Computed values

Tl2LaPuS4 (space group P2/m) / r²SCAN+rVV10 / effective mass of electrons 7.70 m_0
NbSeCl (space group R3m) / r²SCAN+rVV10 / effective mass of electrons 0.78 m_0
KSb₃O₅ (space group P2₁/c, No. 14) / r²SCAN / effective mass of electrons 2.10 m_0
Al₂CS (space group I4̄2d, No. 122) / r²SCAN / effective mass of electrons 0.33 m_0